compound, space group, case, theory, remark, result, expt.
alpha-Fe₂O₃, R3̄c, -, HSEsol, -, calculated bandgap 2.22 eV, band gap 2.2 eV (hematite)
TlFeBr₃ (thallium iron bromide), Pnma, "(001)-oriented surface, thickness t = 15.1 Å", HSE06, -, net spin moment 0.80 μ_B/atom, -
intermetallic Ti₄Pd₄Zn, I4/mmm, -, r2SCAN, -, unit cell dimension a 8.464 Å; lattice parameter c 3.836 Å, -
intermetallic VPt₃, Pm3̄m, "rhenium-on-platinum substitution (Re_Pt), substitution level 1/24", r2SCAN, doubtful: it includes the strain energy of another functional's geometry, substitution energy 0.64 eV, -
Sc₃CoIn₃Ge₂ (scandium cobalt indium germanide), P31m, "lead-on-germanium substitution (PbGe), substitution level 1/6", r2SCAN, -, N(E) within ~0.4 eV of EF 0.432 states/eV per atom, -
SrV₂O₆ (strontium vanadium oxide), C2/m, -, r2SCAN, -, shortest interatomic distance 1.656 Å, -
TiAgCuAl, P4mm, -, PET-OMAD-S (machine-learned potential), -, B0 119 GPa, -
intermetallic Ca₂Cu₂Ga, C2/c, "(010)-oriented surface, thickness t = 11.1 Å", HSEsol, -, vacuum work function 3.15 eV, -
Ti3Ru2Pt, P4/mmm, "(101) surface, 5.9 Å film", r2SCAN+rVV10+SOC, -, vacuum work function 3.87 eV, -
Cu₂CdGeS₃Te, Cm, "(010)-oriented surface, thickness t = 15.8 Å", r2SCAN, -, EA 4.45 eV, -
TaNb₂Ge₆ (tantalum niobium germanide), C222, -, PET-OMAD-S (machine-learned potential), -, cell volume per atom 15.8 A^3/atom, -
intermetallic SrMg₂Pt, Cmcm, -, r2SCAN, -, formation enthalpy -0.65 eV/atom, -
SiO₂, P6₃22, "gold-on-silicon substitution (AuSi), substitution level 1/12", r2SCAN, -, substitution energy 13.39 eV, -
CaIrFeGe₂ (calcium iridium iron germanide), I4̄m2, "(100)-oriented surface, thickness t = 4.1 Å", PBEsol+DMFT, -, largest persistent d-electron local moment in the paramagnet 2.348 μB; highest instantaneous on-site magnetic moment of the d electrons 2.596 μB, -
Rh₅Zn₄Si (rhodium zinc silicide), P4/mmm, "(101)-oriented surface, thickness t = 5.8 Å", N12, doubtful: it includes the strain energy of another functional's geometry, specific surface energy 2.17 J m-2, -
Ti5AuIn4, P4/mmm, "neutral H interstitial, 40-atom cell, from the pure elements", r2SCAN, -, defect formation energy 0.08 eV, -
TaAs (tantalum arsenide), I4₁md, "tungsten-on-arsenic substitution (WAs), substitution level 1/18", PBEsol, -, substitution energy 4.32 eV, -
intermetallic MoIr₄Cu₃Al₄, C2, "(100)-oriented surface, thickness t = 8.1 Å", HSE06, -, calculated bandgap 0.00 eV, -
Hf₂Ta₂NbC₅ (hafnium tantalum niobium carbide), I4/mmm, "(110)-oriented surface, thickness t = 9.0 Å", HISS, -, vacuum work function 3.35 eV, -
CaFe2Si2, I4/mmm, "(101) surface, 7.2 Å film", LDA, -, net spin moment 0.64 μ_B/atom, -
MnNiV₂O₇ (manganese nickel vanadium oxide), C2, -, r2SCAN+rVV10, not the ground state; doubtful: it includes the strain energy of another functional's geometry, mixing energy relative to Ni₂V₂O₇ and Mn₂V₂O₇ in the C2/m structure -3.713 meV/atom, -
Sr3In3Sn2GeH3, R3, -, HSE06, -, calculated bandgap 0.88 eV, -
intermetallic MoCo₅, P6̄2m, "(101̄0)-oriented surface, thickness t = 7.5 Å", r2SCAN+rVV10, -, N(E) within ~0.2 eV of EF 1.028 states/eV per atom; spin polarization P close to the Fermi level -24.86 %; maximum local spin moment 1.903 μB, -
intermetallic Ta₂Ru, Cmcm, "neutral ruthenium-on-tantalum antisite defect (RuTa) (next to 6 Ru and 8 Ta), Ru-rich environment, 36 atoms per supercell", MACE-MPA-0 (machine-learned potential), -, defect formation energy 0.55 eV, -